First-principles data

- V_O near the a-SiO$_{2}$/a-InGaZnO$_{4}$ interface, model 2, z = 1.2 Å into a-InGaZnO$_{4}$ (z = 0 at interface 1), bonding neighbors: 1 In, 2 Zn: HISS (remark: one site in one model; a metastable level in HSE06; the glass itself may hold the carrier; the same calculation in HSE06 missed its lab check) (+1/0) charge transition level above the a-InGaZnO$_{4}$ VBM 2.67 eV
- an O vacancy with 2 N in place of 2 O beside it near the interface of amorphous Al2O3 on amorphous InGaZnO4, 5.1 Å into the amorphous Al2O3 from interface 1: TASK (remark: one site in one model; the defect moves or rebonds away from this site; includes a wider rearrangement of the stack; the same calculation in HSE06 missed its lab check) (+2/0) charge transition level above the a-InGaZnO$_{4}$ VBM 1.13 eV